PBE run on lanthanum sulfide (space group Pnma) finished: ρ_calc = 4.92 g/cm³, ΔE vs. competing phases = -52 meV/atom, E_coh per atom = 5.74 eV per atom; vs expt.: density 4.93 g/cm³ (type A); La2S3 (phase not stated): cohesive energy 6.04 eV per atom (heats of formation)
r2SCAN+U run on BaNi3O6 (space group C2/m) finished: ρ_calc = 5.22 g/cm³, ΔE vs. competing phases = 26 meV/atom
rev-vdW-DF2 run on MoSI (space group F-43m) finished: ρ_calc = 6.09 g/cm³, ΔE vs. competing phases = -10 meV/atom
PBE run on Os7Nb4Si6 (space group Im-3m) finished: ρ_calc = 12.29 g/cm³, ΔE vs. competing phases = 111 meV/atom, E_coh per atom = 7.10 eV per atom, DOS at E_F = 0.54 per eV per atom
r2SCAN run on A15 Ti3Ir (space group Pm-3n), no spin finished: ρ_calc = 8.95 g/cm³, E_coh per atom = 5.90 eV per atom, DOS at E_F = 1.378 per eV per atom
r2SCAN+U+rVV10 run on WICl2 (space group Cmcm) finished: ρ_calc = 5.26 g/cm³, ΔE vs. competing phases = 45 meV/atom
r2SCAN run on ZnHg2IrOs2 (space group P4/mmm) finished: ρ_calc = 18.05 g/cm³, ΔE vs. competing phases = 821 meV/atom, E_coh per atom = 3.55 eV per atom, DOS at E_F = 0.66 per eV per atom
PBE run on CeRh2Si2 (space group I4/mmm) finished: ρ_calc = 7.88 g/cm³, ΔE vs. competing phases = -62 meV/atom, E_coh per atom = 6.05 eV per atom, DOS at E_F = 1.08 per eV per atom